{"compound": "antipolar orthorhombic hafnia", "system": "(010) surface, 5.0 Å thin film", "method": "PET-OMAD-S (machine-learned potential)", "surface energy σ [J/m^2]": 1.76}
{"compound": "AlB2-type hafnium diboride", "space_group": "#191", "system": "(11-20) surface, 10.9 Å thin film", "method": "DFT (r2SCAN)", "surface energy σ [J/m^2]": 3.81}
{"compound": "monoclinic KBr2", "space_group": "#12", "system": "(010) surface, 9.8 Å thin film", "method": "DFT (r2SCAN)", "surface energy σ [J/m^2]": 0.14}
{"compound": "BaCoSi2", "space_group": "Pmmn", "system": "(100) surface, 5.8 Å film", "method": "DFT (r2SCAN)", "surface energy σ [J/m^2]": 1.07}
{"compound": "cubic TaNi2Al", "space_group": "#225", "system": "(110) surface, 12.6 Å thin film", "method": "r2SCAN+rVV10", "surface energy σ [J/m^2]": 2.48}
{"compound": "YbRu2Ge2", "space_group": "I4/mmm", "system": "(100) surface, 8.4 Å film", "method": "r2SCAN-L", "remark": "doubtful: it includes the strain energy of another functional's geometry", "surface energy σ [J/m^2]": 1.73}
{"compound": "tetragonal B4CO4", "space_group": "#82", "system": "(110) surface, 12.1 Å thin film", "method": "hybrid DFT (HSE06)", "surface energy σ [J/m^2]": 1.16}
{"compound": "Ag2TeI4", "space_group": "I4/m", "system": "(101) surface, 11.0 Å film", "method": "DFT (PBEsol)", "surface energy σ [J/m^2]": 0.09}
{"compound": "monoclinic Mn2VS4", "space_group": "#12", "system": "(110) surface, 9.2 Å thin film", "method": "SevenNet-l3i5 (machine-learned potential)", "surface energy σ [J/m^2]": 0.35}
{"compound": "KCaBrI2", "space_group": "P21/m", "system": "(010) surface, 9.2 Å film", "method": "HISS+SOC", "remark": "doubtful: it includes the strain energy of another functional's geometry", "surface energy σ [J/m^2]": 0.18}
{"compound": "rhombohedral MgLa2SnO6", "space_group": "#148", "system": "(11-20) surface, 8.5 Å thin film", "method": "optB88-vdW", "remark": "doubtful: it includes the strain energy of another functional's geometry", "surface energy σ [J/m^2]": 1.35}
{"compound": "NbCuAl", "space_group": "I4mm", "system": "(100) surface, 7.2 Å film", "method": "DFT (r2SCAN)", "surface energy σ [J/m^2]": 2.38}
{"compound": "BaMg2P2O8", "space_group": "P-3", "system": "(10-11) surface, 12.0 Å film", "method": "hybrid DFT (HSE06)", "surface energy σ [J/m^2]": 0.45}
{"compound": "UAs", "space_group": "Pm-3m", "system": "(110) surface, 14.6 Å film", "method": "r2SCAN+SOC", "remark": "doubtful: it includes the strain energy of another functional's geometry", "surface energy σ [J/m^2]": 0.90}
{"compound": "orthorhombic ZrNb2Mo2", "space_group": "#63", "system": "(001) surface, 9.3 Å thin film", "method": "DFT (PBEsol)", "surface energy σ [J/m^2]": 2.36}
{"compound": "monoclinic strontium pyrophosphate", "space_group": "#12", "system": "(110) surface, 17.0 Å thin film", "method": "vdW-DF-C09", "remark": "doubtful: it includes the strain energy of another functional's geometry", "surface energy σ [J/m^2]": 0.73}
{"compound": "clinopyroxene CaZnGe2O6", "space_group": "#15", "system": "(001) surface, 5.2 Å thin film", "method": "DFT (PBEsol)", "surface energy σ [J/m^2]": 0.88}
{"compound": "monoclinic PtPd2Au", "space_group": "#12", "system": "(11-20) surface, 6.9 Å thin film", "method": "DFT (PBEsol)", "surface energy σ [J/m^2]": 1.88}
{"compound": "monoclinic BaAgI3", "space_group": "#12", "system": "(001) surface, 15.2 Å thin film", "method": "optB88-vdW", "remark": "doubtful: it includes the strain energy of another functional's geometry", "surface energy σ [J/m^2]": 0.27}
{"compound": "tetragonal HfTi4N4", "space_group": "#87", "system": "(001) surface, 6.3 Å thin film", "method": "DFT (PBEsol)", "surface energy σ [J/m^2]": 1.65}
{"compound": "monoclinic Mg4In3Ga2", "space_group": "#12", "system": "(001) surface, 8.9 Å thin film", "method": "hybrid DFT (HSE06)", "remark": "doubtful: it includes the strain energy of another functional's geometry", "surface energy σ [J/m^2]": 0.63}
{"compound": "monoclinic Ga4N2PAs", "space_group": "#8", "system": "(010) surface, 5.3 Å thin film", "method": "DFT (PBEsol)", "surface energy σ [J/m^2]": 0.54}
{"compound": "trigonal La6AuAg2", "space_group": "#164", "system": "(10-11) surface, 8.5 Å thin film", "method": "MS1", "remark": "doubtful: it includes the strain energy of another functional's geometry", "surface energy σ [J/m^2]": 0.77}
{"compound": "rhombohedral MgNiO3", "space_group": "#148", "system": "(0001) surface, 13.5 Å thin film", "method": "rVV10", "remark": "doubtful: it includes the strain energy of another functional's geometry", "surface energy σ [J/m^2]": 1.25}
{"compound": "tetragonal RuIr3", "space_group": "#123", "system": "(110) surface, 5.7 Å thin film", "method": "r2SCAN+SOC", "surface energy σ [J/m^2]": 3.21}
{"compound": "YScRhPt", "space_group": "P4mm", "system": "(110) surface, 7.0 Å film", "method": "DFT (r2SCAN)", "surface energy σ [J/m^2]": 1.33}
{"compound": "tetragonal ZrTi2C3", "space_group": "#139", "system": "(110) surface, 8.9 Å thin film", "method": "hybrid DFT (HSE06)", "remark": "doubtful: it includes the strain energy of another functional's geometry", "surface energy σ [J/m^2]": 1.63}
{"compound": "rhombohedral SrAu2Cu", "space_group": "#166", "system": "(10-10) surface, 7.7 Å thin film", "method": "SevenNet-l3i5 (machine-learned potential)", "surface energy σ [J/m^2]": 0.76}
{"compound": "KCuO2", "space_group": "Cmcm", "system": "(100) surface, 4.5 Å film", "method": "DFT (r2SCAN)", "surface energy σ [J/m^2]": 0.24}
{"compound": "tetragonal Hf2NiZnN", "space_group": "#129", "system": "(100) surface, 13.6 Å thin film", "method": "hybrid DFT (HSE06)", "remark": "doubtful: it includes the strain energy of another functional's geometry", "surface energy σ [J/m^2]": 1.58}
{"compound": "Y6C2N", "space_group": "C2/m", "system": "(010) surface, 5.3 Å film", "method": "BEEF-vdW", "remark": "doubtful: it includes the strain energy of another functional's geometry", "surface energy σ [J/m^2]": 1.42}
{"compound": "tetragonal HfAgGe2", "space_group": "#129", "system": "(101) surface, 3.6 Å thin film", "method": "r2SCAN+rVV10", "surface energy σ [J/m^2]": 1.62}